Compound & System & Method & Remark & Result \\
\hline
RhO* + * → Rh* + O* on Rh(100), with * a surface site & - & r²SCAN+rVV10//rev-vdW-DF2 & this method puts whole depositions too far uphill & ΔE of reaction with adsorbates at infinite separation -0.12 eV \\
unsupported 8-cation-layer (101) slab cleaved from ferroelectric o-HfO₂ (Pca21) & polarized along c, with F⁻ adsorbates on the positive surface and fluorine substituted for oxygen on the negative, each at a coverage of 2 per 36 Å² & r²SCAN+rVV10 & not checked against measurements; it may have no barrier to the lower form; only metastable & E_vac(P+ face) − E_vac(P− face) 0.52 eV \\
freestanding (110)-oriented nonpolar Pbcn Hf₀.₅Zr₀.₅O₂ thin film with a thickness of 4 cation layers & indexing cell: 5.0 × 5.7 × 5.2 Å, cation order: alternating Hf/Zr planes, H₂O coverage: 2 per 39 Å² cell on each face & PBEsol on r²SCAN+rVV10 geometries & not checked against measurements & ΔE vs. bulk m-phase (P21/c) and free H₂O at 0 K 129.5 meV per cation; parent-crystal ΔE vs. bulk monoclinic (P21/c) 146.6 meV per cation \\
ZrO₂(1̄11) (monoclinic, hydroxylated, bridging OH at 4.5 nm⁻²) & C atom (bonded to 2 O and C, and to O of the surface) of intact adsorbed CF3COOH, areal coverage of 0.75 per square nanometer & r²SCAN on r²SCAN+rVV10 geometries & at best metastable, as a reacted form is lower; a bond of the surface opens & ground-state partial charge on C from Bader analysis 1.75 e; net Bader charge of the core-ionized carbon atom, core-hole charge included 0.54 e; increase in the adsorbate's Bader electron population with the core hole (an overestimate of the charge transfer) 0.70 \\